monoclinic Cu5Si10Ge2P13 (Cm), pair in the close arrangement by DFT (r2SCAN) → defect–defect interaction energy (negative if attractive) -0.717 eV